Calculated properties

| Crystal | Case | Functional | Remark | Result |
|---|---|---|---|---|
| hydroxylated wz-ZnO ((10-10)) with surface densities of 3.0 terminal OH, 3.0 bridging OH and 3.0 H2O per nm² | reaction O-H* + ZnEt2 → O-ZnEt* + C2H6 (first ligand exchange), A = 1.34 nm² per surface cell | transition-state theory on HSE06-D3(BJ)//r2SCAN+rVV10 | r2SCAN+rVV10 missed its lab check on barriers | log10 of the rate constant of crossing the barrier in s⁻¹ (from the adsorbed state, 100 °C) 7.0; log10 of the rate constant of crossing the barrier in s⁻¹ (from the adsorbed state, 200 °C) 8.4; log10 of the rate constant of crossing the barrier in s⁻¹ (from the adsorbed state, 300 °C) 9.3; log10 of the rate constant of crossing the barrier in s⁻¹ (from the adsorbed state, 400 °C) 9.9 |
| otherwise clean Si(001)-2×1, strained by +3.0% in its plane | reaction SiH3* → SiH2* + H* (decomposition of an adsorbed fragment; the group's H moves to a surface Si atom that is two bonds from its site) at the two atoms of one dimer (Si-SiH3 and Si-H), 2.51 nm² cell | transition-state theory on RPBE//r2SCAN+rVV10 | r2SCAN+rVV10 missed its lab check on barriers; a bare dimer is flat rather than buckled in some state; a spin crossing wasn't calculated; on this stretched face a flat dimer may be lower; this method's largest rise lies between other states | log10 of the rate constant of crossing the barrier in s⁻¹ (from the start of the path, 400 °C) 6.1; log10 of the rate constant of crossing the barrier in s⁻¹ (from the start of the path, 600 °C) 7.5; log10 of the rate constant of crossing the barrier in s⁻¹ (from the start of the path, 800 °C) 8.4; log10 of the rate constant of crossing the barrier in s⁻¹ (from the start of the path, 1000 °C) 9.0 |